Simulation summary

crystal	symmetry	method	energy relative to the C2/m structure [meV/atom]
MgZnO2	P3m1	PBEsol	5.82
AlTaO4	Cmmm	PBE	66.80
gallium oxide	R3m, #160	MACE-MPA-0 (machine-learned potential)	83.21
LiAsSe₂	Cc, #9	PBEsol	-11.80